- K2SbNbO6 (space group Fm-3m): HSE06@PBE calculated band gap 3.88 eV